YTa2N4 in Cmcm, dilute-limit Mg incorporation; r2SCAN; solution enthalpy ΔH_sol of magnesium -1.56 eV; solution energy of Mg referenced to its chemical potential at saturation -0.13 eV; volume change per Mg solute atom 0.3 Å³